DFT results

Within r²SCAN+rVV10//rev-vdW-DF2, the step c-[CH2CH2CH2CHCHCH](ad) → chd(ad) + H(ad) on the (100) facet of Rh (chd: 1,3-cyclohexadiene) (remark: not checked against measurements) is found to have a reaction energy relative to isolated adsorbed species, without coadsorbate interactions of -0.48 eV.